Mo-terminated A15 Mo3Al(100) with a flat, clean surface, 1×1 surface unit cell by r2SCAN + Boltzmann transport (remark: this method missed its lab check on pure metals) → degree of diffuse electron scattering, 1 - p (0 when purely specular) 0.037, (ρ_film − ρ0)·t/2 for a thick film with two identical surfaces, averaged over current directions 1.30 μΩ cm nm, excess resistivity–thickness product per surface in the thick-film limit, along the less resistive of two orthogonal in-plane directions 1.02 μΩ cm nm, product of film thickness and surface-induced resistivity increase per surface (thick film, current along the more resistive of two orthogonal in-plane directions) 1.58 μΩ cm nm, 1 - p, unrelaxed (0 for a specular surface) 0.042, (ρ_film − ρ0)·t/2 for a thick film with two identical, totally diffuse surfaces 34.88 μΩ cm nm